Calculated properties

At the PBEsol ΔSCF on r²SCAN+rVV10 geometries level, a surface O atom (bonded to H and Si, and to Al of the adsorbate; level with the adsorbate-free surface's top heavy atom) beside intact adsorbed Al(OiPr)3 on α-cristobalite SiO2(101) with 4.9 single silanols per nm² (coverage 0.61 per nm²) (remark: its lab check passed, but had no case like this) shows an O 1s core-level binding energy (CLBE, from the surface's pre-adsorption vacuum level, aligned to one measured peak) of 539.71 eV and a binding energy offset of the oxygen 1s photoemission peak from the substrate's own peak of 1.77 eV.